Calculated properties

Q: What does optB88-vdW//r2SCAN+rVV10 give for the reaction Ru(tmm)(CO)3 → C7H5O3Ru* + H* (by C-H scission; Ru(tmm)(CO)3 = tricarbonyl(trimethylenemethane)ruthenium) at a full inhibitor layer of acetylacetone (enol) (bound by Hacac → C5H7O2* + ½ H2; 2.7 per nm²), less one molecule per cell, on bare W(110) surface (1.48 nm² cell) (remark: not checked against measurements)?
A: The transition-state energy referenced to the reactants at infinite separation is -3.58 eV, the activation barrier relative to the adsorbed state is 0.46 eV, the ΔE‡ shift of the TS level by the inhibitor (inhibited − uninhibited, best site on each) is 1.01 eV and the reaction energy before product desorption, relative to the separated reactants is -4.15 eV.

Q: What does rev-vdW-DF2//r2SCAN+rVV10 give for the reaction O-H* + Ru(EtCp)2 → O-Ru(EtCp)* + EtCpH (Ru(EtCp)2 = bis(ethylcyclopentadienyl)ruthenium) at a full inhibitor layer of (3-aminopropyl)triethoxysilane (bound by APTES + H* → SiC7H18NO2* + C2H6O; 1.4 per nm²) on amorphous SiO2 surface bearing 4.1 OH groups per nm² (1.45 nm² cell) (remark: not checked against measurements; an unconfirmed saddle; one patch of a glass that a learned potential made; the slab has a lower form)?
A: The transition-state energy referenced to the reactants at infinite separation is 1.83 eV and the activation barrier relative to the adsorbed state is 2.61 eV.

Q: What does optB88-vdW//r2SCAN+rVV10 give for the reaction O-H* + AlMe2(OiPr) → O-AlMe2* + iPrOH (AlMe2(OiPr) = isopropoxodimethylaluminium) on amorphous Al2O3 surface bearing 7.2 OH groups per nm² (1.11 nm² cell) (remark: r2SCAN+rVV10 missed its lab check on barriers; an unconfirmed saddle; one patch of a glass that a learned potential made; the slab has a lower form)?
A: The transition-state energy referenced to the reactants at infinite separation is -2.41 eV.

Task: estimate the rev-vdW-DF2//r2SCAN+rVV10 result for the reaction Ta(NMe2)5 → Ta(NMe2)4* + NMe2* (Ta(NMe2)5 = pentakis(dimethylamido)tantalum) on bare Mo(110) surface (1.12 nm² cell) (remark: r2SCAN+rVV10 missed its lab check on barriers; the saddle covers only part of the step).
Answer: transition-state energy referenced to the reactants at infinite separation -0.88 eV